Computed values

Within LDA, the (110) surface of RuCoGa2 (P4/mmm) (4.1 Å film) is found to have a D(E_F) of 1.734 states/eV per atom.
Within PBEsol, a neutral Zn vacancy in Ni2Zn2SbAs (P4mm) (24-atom cell) is found to have a mean radial shift ⟨Δr⟩ of the defect's first neighbours (negative if inward) of -0.066 Å and a greatest distance moved by any host atom of 0.222 Å.
Si on the P site (SiP) in cubic BP (site fraction 1/27) was studied in LDA (remark: doubtful), where its net magnetic moment of the simulation cell (spin only) equals 0.003 μB and its largest local magnetic moment (spin contribution) equals 0.000 μB.
Within r2SCAN, ordered SnS1.5Se0.5 (Imm2) is found to have an a of 7.431 Å, a lattice parameter b of 7.530 Å and a c-axis lattice parameter of 10.54 Å.
Se on the N site (SeN) (site 4 of 8) in ordered Si1.5Ge1.5N4 (Cc) (site fraction 1/16) was studied in rev-vdW-DF2 (remark: doubtful: it includes the strain energy of another functional's geometry), where its substitution energy equals 5.89 eV.
InGa2Al3Sb6 (P31m) was studied in PBE, where its formation energy from the elements equals -0.14 eV per atom.
The (100) surface of Hf4TiC5 (C2/m) (18.6 Å film) was studied in PBEsol, where its E_vac − E_F equals 3.80 eV.
Within PBEsol, PtNiGe2(100) surface (Pmn2_1) (7.2 Å thick layer) is found to have a specific surface energy of 1.52 J m-2.
Within revTPSS, ordered Sn0.25Si0.75O2 (P2/m) (remark: doubtful: it includes the strain energy of another functional's geometry) is found to have a formation energy from the elements of -2.40 eV per atom.
Within PET-OMat-S (machine-learned potential), δ-Ni3Sb(100) surface (8.6 Å thick layer) is found to have a specific surface energy of 1.18 J m-2.
Within HSE06@PBE, the (100) surface of In2SeS (Pmn21) (8.2 Å film) is found to have a calculated E_g of 2.05 eV.
InGa2SbAs2(11-20) surface (P3m1) (4.3 Å thick layer) was studied in PBE, where its specific surface energy equals 0.35 J m-2.